Calculated properties

Q: What does r2SCAN+rVV10 give for BF3 on H-terminated Si0.5Ge0.5(100)-(2×1), with one H per dimer atom (0.82 intact molecules per nm²) (remark: one random arrangement of the alloy)?
A: The minimum non-bonding separation of adsorbate B from surface H is 2.45 Å and the largest change in boron-fluorine bond length on adsorption is 0.006 Å.